Relaxed structures from a DFT study of an ordered monolayer of the carboxylic acid C11H5F17O2 (R-COOH → RCOO* + H*, R = 1H,1H,2H,2H-perfluorodecyl, H* on a surface anion) on bare α-Al2O3(0001)

They can include metastable forms, forms that only their symmetry keeps from distorting, and reference structures, such as a clean host or a free molecule. Many lattices were held, and may come from another functional. Learned potentials proposed many of the starting structures, and made any amorphous part.

A slab (24 Al, 22 C, 34 F, 10 H and 40 O atoms), relaxed in rev-vdW-DF2 with the first 15 atoms held:
130
Lattice="1.7966 12.4468 0 -4.4914 1.5559 0 0 0 42" pbc="T T F"
Al -4.49 1.556 1
Al -0.897 4.668 1
Al -1.796 9.335 1
O -1.574 0.59 1.137
O -3.192 2.625 1.137
O -0.621 3.009 1.137
O -2.472 5.258 1.137
O 0.401 5.737 1.137
O -1.519 7.677 1.137
O 1.121 8.369 1.137
O -0.498 10.404 1.137
O -2.417 12.344 1.137
Al -3.592 4.149 2.002
Al 0.001 7.261 2.002
Al -0.897 11.929 2.002
Al -1.799 2.069 2.305
Al -2.696 6.733 2.297
Al 0.907 9.867 2.3
O -0.217 1.631 3.291
O -2.204 3.675 3.284
O -3.873 5.634 3.317
O -1.092 6.283 3.301
O -3.059 8.331 3.332
O -0.277 8.703 3.313
O -2.025 10.94 3.303
O 0.494 11.44 3.299
O -1.193 13.373 3.291
Al -0.005 0.007 4.208
Al -0.931 4.637 4.191
Al -1.769 9.361 4.219
Al 0.02 7.252 4.531
Al -3.592 4.132 4.664
Al -0.894 11.957 4.651
O -1.379 0.489 5.489
O -3.364 2.497 5.486
O -0.619 3.242 5.474
O -2.258 5.167 5.496
O -0.715 10.295 5.517
O -2.43 12.529 5.5
O 0.225 5.756 5.646
O -1.409 7.806 5.601
O -3.207 9.773 5.581
Al 0.894 9.931 6.515
Al -1.804 2.042 6.559
Al -2.706 6.68 6.557
Al -4.471 1.571 6.821
Al -0.898 4.544 6.82
Al -1.722 9.33 6.867
Al 0.076 7.234 7.185
O -3.84 5.73 7.634
O -0.181 8.889 7.645
O -2.963 1.096 7.66
O -0.382 1.537 7.671
O -2.066 3.541 7.662
O -1.243 6.154 7.748
O -2.861 8.203 7.668
O 0.671 11.35 7.665
O -2.13 10.886 7.779
Al -3.601 4.11 8.274
Al -0.775 12.013 8.339
H -2.607 10.698 8.729
H -1.549 6.051 8.768
O -3.529 4.305 10.059
O -0.925 11.861 10.125
O -1.895 5.875 10.175
O -2.811 10.617 10.158
C -2.799 5.176 10.694
C -1.866 11.195 10.746
H -0.203 2.282 12.128
C -3.131 5.351 12.16
H -3.787 6.241 12.215
C -1.776 11.172 12.251
H 0.863 8.495 12.386
H -0.719 11.093 12.549
H -2.177 9.068 12.645
H -2.118 12.162 12.608
H -2.212 5.602 12.71
H -3.149 3.27 12.797
C -3.837 4.129 12.755
C -2.629 10.052 12.848
F -1.737 1.399 14.104
F -0.771 3.886 14.128
C 0.147 2.844 14.154
C -2.791 10.217 14.342
F -0.416 7.614 14.394
F -4.268 2.064 14.587
F -3.123 7.877 14.614
F 1.097 9.873 14.62
C -0.565 1.604 14.794
F -3.319 4.792 14.981
C 0.826 7.529 14.974
F -1.563 10.239 14.966
C -0.872 1.72 16.331
F -1.163 13.015 16.369
F -1.54 2.892 16.534
F -1.402 6.392 16.518
C 0.68 7.557 16.534
F 0.673 11.806 16.611
F 0.433 5.204 16.88
F 0.127 8.749 16.893
C 0.075 12.986 16.936
F -4.174 3.325 16.997
C -0.188 6.391 17.138
F -2.56 9.034 17.069
F -2.219 11.954 18.542
C -0.094 13.051 18.5
F -2.27 4.994 18.61
C -0.41 6.493 18.692
F -2.462 1.803 18.814
F -0.416 10.694 18.793
F -1.154 7.602 18.958
F -0.662 0.542 19.087
C -0.978 11.897 19.105
F -0.313 4.157 19.225
C -1.133 5.245 19.321
F 0.802 6.633 19.297
F 1.241 9.215 20.717
C -1.149 11.956 20.664
F -3.177 3.677 20.832
C -1.523 5.422 20.831
F -2.469 6.394 20.941
F -1.734 13.138 21.008
F -1.436 9.601 21.102
C -2.022 10.803 21.272
F 0.073 11.885 21.265
C -2.108 4.139 21.513
F -0.426 5.802 21.548
F -1.183 3.159 21.598
F -2.154 11.035 22.6
F -2.499 4.467 22.767
